[r2SCAN+rVV10] SnAlAg2Te4 [I-4]: plasma frequency = 1.60 eV, rms Fermi velocity = 2.33 ×10⁵ m/s, resistivity times mean free path = 48.7 ×10⁻¹⁶ Ω m², lowest plasma frequency = 1.17 eV, highest plasma frequency = 1.77 eV, resistivity times mean free path along best axis = 40.7 ×10⁻¹⁶ Ω m²
[r2SCAN] Al3MnLa2 [R-3m]: mean Bader charge (La) = 1.08 e, mean Bader charge (Mn) = -0.35 e, mean Bader charge (Al) = -0.60 e
[r2SCAN shifted to the HSE06 gap] AcB3H12 [Fm-3c]: onset of direct absorption at 10 per μm = 6.89 eV, direct absorption at 589 nm = 0.00 per μm, efficiency of an ideal solar cell 0.5 μm thick by direct absorption = 0.0 %
[r2SCAN] PdYSb2 [P4/nmm]: states at the Fermi level per eV per atom of its element (Y 4d) = 0.57, states at the Fermi level per eV per atom of its element (Pd 4d) = 0.41, states at the Fermi level per eV per atom of its element (Sb 5s) = 0.032, states at the Fermi level per eV per atom of its element (Sb 5p) = 0.50
[r2SCAN] TiO2-II: quadrupole coupling size (O) = 1.83 MHz, highest NQR line (O) = 0.521 MHz
[HSE06] Be2TlF5 [C2/c]: calculated band gap = 5.95 eV
[r2SCAN] Cu3LaSi2 [C2/m] (remark: metallic, and in good metals electrons carry most of the heat): bulk over shear modulus = 2.05, longitudinal sound speed = 5.34 km/s, transverse sound speed = 2.91 km/s, mean sound speed = 3.24 km/s, Debye temperature = 380 K, minimum lattice thermal conductivity = 0.96 W/(m K)
[r2SCAN] CuPt-ordered In0.5Ga0.5P [R3m]: electrons per atom (filled shells, In 5s) = 1.0, band centre from the valence band top (filled shells, In 5s) = -6.21 eV, electrons per atom (filled shells, In 5p) = 1.7, electrons per atom (filled shells, Ga 4s) = 1.0, band centre from the valence band top (filled shells, Ga 4s) = -7.14 eV, electrons per atom (filled shells, Ga 4p) = 1.8
[r2SCAN+rVV10 shifted to the HSE06 gap] C18H19BrO2 [P2_1]: refractive index at 589 nm (at 5° from a) = 1.70, refractive index at 589 nm (along b) = 1.78, refractive index at 589 nm (nearly perpendicular to the ab plane) = 1.94
[r2SCAN] WMnCa2N4 [Pmn2_1]: electron density of states mass = 2.5 m_e, effective density of conduction states at 300 K = 1e+20 per cm³, distance to the next conduction band of its spin = 0.00 eV, hole mass = 9.8 m_e, hole density of states mass = 9.1 m_e, effective density of valence states at 300 K = 6.9e+20 per cm³
[r2SCAN] Ca2B8O13(OH)2 [P-1]: elastic constant (C44) = 23.7 GPa, elastic constant (C55) = 49.7 GPa, elastic constant (C66) = 44.7 GPa, elastic constant (C14) = 2.6 GPa, elastic constant (C15) = 9.7 GPa, elastic constant (C16) = -8.9 GPa
[r2SCAN shifted to the HSE06 gap] TlBH4 [Imm2]: onset of direct absorption at 1 per μm = 4.88 eV, calculated onset above band gap = 0.33 eV, onset of direct absorption at 10 per μm = 5.41 eV, direct absorption at 589 nm = 0.00 per μm, efficiency of an ideal solar cell 0.5 μm thick by direct absorption = 0.0 %
[r2SCAN] NiMn2 [Pnma]: log moment slope with log volume = 0.67, hydrostatic bulk modulus = 113 GPa
[r2SCAN] GaPt2Ni5Si2 [P4/mbm]: absorption of a small sphere in water (400 to 700 nm) = 18 μm²/μm³, absorption of a small sphere in water (700 to 1350 nm) = 3.7 μm²/μm³
[r2SCAN] IrMnGe2 [C2/m]: nearest neighbours (Mn–Ge) = 2.48 Å, nearest neighbours (Ir–Ge) = 2.55 Å
[r2SCAN] NiK2P2 [Cmcm]: bulk modulus = 27 GPa
[r2SCAN] SnPt4Rh4 [I4/mmm]: states at the Fermi level = 1.03 per eV per atom
[r2SCAN+rVV10] ReLiKBr6 [P-31c]: mean Bader charge (K) = 0.85 e, mean Bader charge (Li) = 0.91 e, mean Bader charge (Re) = 1.51 e, mean Bader charge (Br) = -0.55 e
[r2SCAN+rVV10] CeAgKBr6 [P-31c]: electrons per atom (filled shells, K 3p) = 6.0, band centre from the valence band top (filled shells, K 3p) = -12.38 eV, electrons per atom (filled shells, Ag 4d) = 9.9, band centre from the valence band top (filled shells, Ag 4d) = -1.95 eV, electrons per atom (filled shells, Ce 5d) = 2.0, electrons per atom (filled shells, Ce 4f) = 1.0
[r2SCAN+rVV10] PuYKCl6 [P-31c]: hole mass (in the ab plane) = 50 m_e
[r2SCAN] Pb2TlCs2F7 [C2/m]: mean Bader basin volume (Cs) = 37.8 Å³, mean Bader basin volume (Tl) = 32.1 Å³, mean Bader basin volume (Pb) = 21.1 Å³, mean Bader basin volume (F) = 17.3 Å³
[HSE06] C10H8Cl4O6Pb [C2/c]: calculated least direct gap = 4.68 eV, calculated band gap with spin-orbit coupling = 4.60 eV, calculated least direct gap with spin-orbit coupling = 4.60 eV
[r2SCAN] TbYO4 [Cm]: hole mass (along b) = 1.0 m_e, hole mass (at 4° from the normal to the bc plane) = 1.5 m_e, hole mass (at 4° from c) = 3.4 m_e
[r2SCAN+SOC] ReBa2NaN4 [P2_1/m]: r2SCAN gap with the coupling = 2.55 eV